First-principles data

crystal, space group, case, method, theoretical band gap [eV], observed
CdMgSTe, "Pmm2, No. 25", -, DFT-HSE06, 1.91, -
LaIr2, Fd-3m, on the lattice of NdIr2, DFT-HSE06, 0.00, "unstrained LaIr2 (Fd-3m): band gap 0 eV (a metal, no gap)"
Y₂O₂BrI, "P4mm, No. 99", "[110], [001] shear strain component = +4.5%", rVV10, 3.28, -
SrCO₃ (strontium carbonate), "R3m, No. 160", -, DD-r²SCANH, 8.24, -